DFT results

| compound | case | method | remark | infrared intensity per cell for polarization perpendicular to the surface [km/mol] |
|---|---|---|---|---|
| Si(110) slab with H atoms on the remaining surface sites | band of the Ge-H stretch of GeH bonded to two Ge (one mode per cell) at the reacting site after the step GeH3* → GeH* + H2(g) (at two bonded surface atoms (Ge-GeH3 and Ge-H)), 1.3 nm² surface cell | r2SCAN+rVV10 | not checked against measurements; the product may have lower forms | 1.3 |
| hydroxylated monoclinic HfO2(-111), with 2.3 terminal OH and 2.3 bridging OH per nm² | band of the C-H stretch of CH2 bonded to Al and C (the lower in wavenumber of 2 such; one mode per cell) at the reacting site after the step O-H* + AlEt3 → O-AlEt2* + C2H6, 1.3 nm² cell | PBEsol | not checked against measurements; the product may have lower forms | 6.6 |